Computed values

According to r2SCAN, gallia in C2/m (monoclinic β-gallia structure with a > c > b and β = 104°, sheared along [011] on (100), all other stresses zero) has a Ga-O bond length (most elongated bond of this type) under a shear strain of 0% of 2.016 Å, a Ga-O bond length (most elongated bond of this type) under a shear strain of 1.4% of 2.016 Å, a Ga-O bond length (most elongated bond of this type) under a shear strain of 3.5% of 2.017 Å, a Ga-O bond length (most elongated bond of this type) under a shear strain of 7% of 2.024 Å, a Ga-O bond length (most elongated bond of this type) under a shear strain of 10.5% of 2.038 Å and a Ga-O bond length (most elongated bond of this type) under a shear strain of 14% of 2.063 Å.